{"formula": "GaCoZr2", "sg": "P2_1/m", "case": "(010)-oriented surface, 5.6 Å thin film", "xc": "DFT-r2SCAN", "mean distance to the nearest neighbour [Å]": 2.513, "distance between the film's outermost nuclei [Å]": 4.153, "shortest distance between two atoms [Å]": 2.423}
{"formula": "AgCu7", "sg": "P4/mmm", "case": "(110) surface, 9.2 Å film", "xc": "DFT-r2SCAN", "mean distance to the nearest neighbour [Å]": 2.479, "distance between the film's outermost nuclei [Å]": 8.076, "shortest distance between two atoms [Å]": 2.435}